Calculations on a surface Ir atom (bonded to H and 9 Ir, and to S of the adsorbate; 0.1 Å above the adsorbate-free surface's top heavy atom; one of 2 alike) beside reacted H2S (split into S (on Ir) and 2 × H (on Ir)) on bare Ir(111) surface (coverage 0.98 per nm²) with r2SCAN ΔSCF on r2SCAN+rVV10 geometries (remark: other products may be lower) yield a BE(Ir 4f7/2) relative to the Fermi edge with single-line experimental calibration of 60.61 eV, an Ir 4f7/2 binding energy shift relative to the substrate peak of -0.20 eV, an Ir 4f7/2 core-level shift excluding final-state screening, relative to the same line of the substrate of -0.29 eV and a final-state (screening) contribution to the Ir 4f7/2 binding energy shift from the substrate line of 0.09 eV.